Calculated properties

formula	symmetry	case	theory	remark	E_surf [J/m²]
Nb6InSb	Pm-3	(210) surface	PBEsol	-	2.15
GdAu3O6(123) surface	I41/a	-	r2SCAN	may be polar	1.16